Relaxed structures from a DFT study of the reaction ZnEt2 → ZnEt* + Et* (dissociative adsorption) on bare rutile TiO2(110)

They can include metastable forms and reference structures, such as a clean host or a free molecule. Learned potentials proposed many of the starting structures, and made any amorphous part.

A slab (C4H22O78Ti36Zn), relaxed in r2SCAN+rVV10 with the first 54 atoms held:
141
Lattice="10.9719 0 0 3.3121 10.4601 0 0 0 27.5" pbc="T T F"
H 0.693 0.504 6
H 3.074 2.247 6
H 5.455 3.991 6
H 7.835 5.734 6
H 10.216 7.477 6
H 12.597 9.221 6
H 6.201 1.511 6.433
O 2.484 1.582 6.391
O 4.865 3.325 6.391
H 8.581 3.255 6.433
H 10.962 4.998 6.433
O 7.245 5.068 6.391
H 2.371 6.741 6.433
O 9.626 6.812 6.391
H 4.751 8.485 6.433
O 12.007 8.555 6.391
H 7.132 10.228 6.433
O 3.415 10.298 6.391
O 6.676 0.872 7.001
O 9.057 2.615 7.001
O 11.438 4.358 7.001
O 2.846 6.102 7.001
O 5.227 7.845 7.001
O 7.608 9.588 7.001
Ti 0 0 8.27
Ti 5.486 0 8.27
O 9.032 0.152 8.27
O 4.321 1.591 8.27
Ti 2.381 1.743 8.27
Ti 7.867 1.743 8.27
O 11.413 1.895 8.27
O 6.701 3.335 8.27
Ti 4.761 3.487 8.27
Ti 10.247 3.487 8.27
O 2.822 3.639 8.27
O 9.082 5.078 8.27
Ti 1.656 5.23 8.27
Ti 7.142 5.23 8.27
O 5.202 5.382 8.27
O 11.463 6.821 8.27
Ti 4.037 6.973 8.27
Ti 9.523 6.973 8.27
O 7.583 7.125 8.27
O 2.871 8.565 8.27
Ti 6.417 8.717 8.27
Ti 11.903 8.717 8.27
O 9.964 8.869 8.27
O 5.252 10.308 8.27
O 6.676 0.872 9.538
O 9.057 2.615 9.538
O 11.438 4.358 9.538
O 2.846 6.102 9.538
O 5.227 7.845 9.538
O 7.608 9.588 9.538
O 2.402 1.73 10.298
O 4.788 3.482 10.295
O 7.164 5.22 10.295
O 9.54 6.957 10.299
O 11.926 8.698 10.301
O 3.336 10.442 10.307
Ti 3.628 2.638 11.414
Ti 10.707 7.789 11.425
O 8.641 0.693 11.524
Ti 1.241 0.838 11.463
O 11.022 2.435 11.539
O 9.575 9.418 11.543
Ti 13.116 9.548 11.47
Ti 6.689 0.852 11.569
O 4.753 1.031 11.551
Ti 9.1 2.59 11.599
O 7.125 2.757 11.555
O 2.427 4.181 11.552
Ti 6.049 4.385 11.571
O 9.511 4.498 11.562
O 4.798 5.934 11.555
Ti 8.29 6.041 11.563
O 11.882 6.251 11.577
O 7.196 7.688 11.563
O 3.291 8.004 11.574
O 5.675 9.75 11.572
Ti 11.451 4.339 11.701
Ti 2.869 6.077 11.681
Ti 5.256 7.814 11.687
Ti 7.638 9.574 11.707
O 0.007 0.005 12.84
O 2.399 1.731 12.844
O 4.759 3.482 12.834
O 7.156 5.227 12.804
O 9.553 6.964 12.836
O 11.919 8.725 12.852
O 6.697 0.85 13.505
O 9.09 2.581 13.51
O 2.863 6.068 13.542
O 5.255 7.832 13.539
O 11.445 4.309 13.554
O 7.646 9.6 13.553
Ti 2.422 1.712 14.626
Ti 4.753 3.509 14.62
Ti 9.55 6.928 14.624
Ti 11.912 8.703 14.642
Ti 3.333 10.443 14.626
Ti 7.788 1.826 14.703
O 6.671 3.347 14.921
O 9.095 5.088 14.944
O 11.461 6.838 14.949
O 7.662 7.111 14.941
O 2.882 8.588 14.941
O 9.096 0.1 15.01
O 4.328 1.623 14.973
O 11.468 1.831 14.989
Ti 10.29 3.46 15.033
O 2.857 3.579 14.969
Ti 1.685 5.224 15.019
O 5.209 5.314 15
Ti 4.054 6.97 15.006
Ti 6.442 8.711 15.013
O 10.013 8.813 14.951
O 5.252 10.326 14.963
Ti 8.836 10.442 15.05
Ti 7.162 5.27 15.174
O 6.8 0.87 16.057
O 9.037 2.529 16.083
O 11.443 4.333 16.097
O 2.853 6.102 16.085
O 5.267 7.821 16.078
O 7.646 9.583 16.101
Zn 8.644 0.979 17.172
C 7.311 5.338 17.242
H 12.571 8.408 17.159
H 7.391 4.281 17.529
H 9.429 5.785 17.481
H 8.365 7.216 17.516
H 10.842 8.701 17.498
H 6.336 5.719 17.567
C 8.455 6.165 17.809
C 11.848 8.713 17.928
C 12.198 10.082 18.52
H 11.884 7.914 18.676
H 8.465 6.145 18.904
H 13.218 10.088 18.909
H 11.538 10.313 19.359
